DFT results

Measurements on SiO2 (P3221) find a formation enthalpy of -911 kJ/mol (α-quartz, 298 K). We ran HSE06 on alpha-quartz SiO2 in No. 154 and found that its ΔEf is -2.97 eV/atom. When Cd3Zn3S2Te4 in Pm is calculated with PET-OMAD-S (machine-learned potential), the ΔEf is -0.45 eV/atom. We ran r²SCAN on Au3Cu8 in C2/m and found that its ΔEf is -0.04 eV/atom. When Ca4Pd4AsP3 in No. 42 is calculated with PET-OMat-S (machine-learned potential), the ΔEf is -0.99 eV/atom. When Sc2GeTe in No. 160 is calculated with LDA (remark: doubtful: it includes the strain energy of another functional's geometry), the ΔEf is -1.04 eV/atom. We ran MACE-MPA-0 (machine-learned potential) on RuCuAl2 in Fm-3m and found that its ΔEf is -0.47 eV/atom. As measured, FeAl (B2, Pm-3m) has a formation enthalpy of -50 kJ/mol. When FeAl in No. 74 is calculated with LDA (remark: doubtful: it includes the strain energy of another functional's geometry), the ΔEf is -0.29 eV/atom. We ran PBEsol on Ta2V2Cr7WMo4 in No. 121 and found that its ΔEf is 0.03 eV/atom. We ran HSE06 on GeSb4Se4 in No. 164 (remark: doubtful: it includes the strain energy of another functional's geometry) and found that its ΔEf is -0.16 eV/atom. We ran HSE06 on Sc3Hf4Zr4 in No. 71 (remark: doubtful: it includes the strain energy of another functional's geometry) and found that its ΔEf is 0.08 eV/atom. When AuAg2In in I-4m2 is calculated with HSE06 (remark: doubtful: it includes the strain energy of another functional's geometry), the ΔEf is -0.13 eV/atom. We ran HSE06 on SnGeBi4Te8 in No. 10 (remark: doubtful: it includes the strain energy of another functional's geometry) and found that its ΔEf is -0.22 eV/atom.